First-principles data

tetragonal NpCuPO in P4/nmm, Y_{Np} defect, 1 in 8
functional: DFT (PBEsol)
substitution energy E_sub: -1.45 eV

rhombohedral Pb4SnSe4Te in R-3m, (11-20) surface, 8.7 Å film
functional: AM05
remark: doubtful: it includes the strain energy of another functional's geometry
surface energy σ: 0.29 J m-2

tetragonal Ag2Sn in I4/mmm, (1 0 0) surface, 7.3 Å film
functional: HSE06 hybrid DFT
E_vac − E_F: 4.21 eV

ZnV2O6 in C2
functional: DFT (PBEsol)
a-axis length: 9.783 Å
unit-cell parameter b: 3.599 Å
cell parameter along the c axis: 6.737 Å
ρ: 3.717 g/cc
average nearest-neighbor distance ⟨d_NN⟩: 1.737 Å
lattice parameter β (conventional cell): 97.44 degrees
measured: density = 4350 kg/m³